First-principles data

compound; symmetry; functional; result
C16H9N3O2S2; P21; r2SCAN+rVV10; "electron mass (at 5° from [101]) 4.6 m_e; electron mass (along b) 6.0 m_e; electron mass (at 14° from [10−1]) 22 m_e"
Tm4Te4O26S4; P-1; r2SCAN; "electron mass (along c) 0.52 m_e; electron mass (at 3° from a) 4.0 m_e; electron mass (normal to the ac plane) 16 m_e"